Compound & Symmetry & Functional & ε1 at 633 nm & ε2 at 633 nm \\
\hline
Mn5FeCo4 & P4/mmm & r2SCAN & 3.7 & 17 \\
Rh5Zn4Al & P4/mmm & r2SCAN & -0.70 & 13 \\